Computed values

When the F-doped Σ5 (001) twist grain boundary of bcc Mo (solute concentration per unit boundary area: 1.01 nm⁻²) is calculated with DFT-PBEsol (remark: the same calculation in r2SCAN missed its lab check), the segregation energy from its most stable site in bulk Mo (negative if bound) (most stable site) is -2.27 eV.